compound & system & method & remark & σ$_{MT}$(E = 100 eV) [Å²] & σ$_{MT}$(E = 300 eV) [Å²] & σ$_{MT}$(E = 1000 eV) [Å²] & σ$_{MT}$(E = 3000 eV) [Å²] \\
\hline
isolated system of one neutral phosphorus atom and one neutral palladium atom & lowest electronic state found, classical scattering, repulsive part of the potential, vs. center-of-mass energy & scalar-relativistic LDA & not checked against measurements & 3.58 & 2.29 & 1.18 & 0.573 \\